DFT results

With r²SCAN, we obtain for triclinic Sc6P2As3Sb in P-1, No. 2 a D(E) averaged from about 0.4 eV below to about 0.4 eV above E_F of 0.133 states/eV per atom.
With PBEsol, we obtain for a neutral vacant neptunium site in tetragonal NpOS in P4/nmm, No. 129 (supercell of 24 atoms) (remark: doubtful) a D(E) averaged from about 0.4 eV below to about 0.4 eV above E_F of 1.462 states/eV per atom and a spin polarization around the Fermi energy of 97.34 %.